DFT results

compound & symmetry & system & functional & Au magnetic moment in the lowest-energy configuration [μ_B] & ground-state relaxation volume [Å^3] & closest Au-Si contact in the lowest-energy structure [angstrom] & closest Au-Ru contact in the lowest-energy structure [angstrom] \\
\hline
RuSi & Pm-3m & Au migration by the interstitial mechanism & DFT-r2SCAN & 0 & 30.3 & 2.60 & 2.68 \\